Calculated properties

* bare NiAl(110) slab, reaction HfCl4 → HfCl3* + Cl*, 0.92 nm² supercell: r2SCAN+rVV10 Bader charge on the reacting Ni atom in the transition state -1.44 e, Bader charge on the reacting Hf atom in the transition state 2.17 e, Bader charge on the reacting Cl atom in the transition state -0.76 e